Computed values

r²SCAN predicts that Cu7Sb in P4/mmm has a volume of 12.9 Å³ per atom.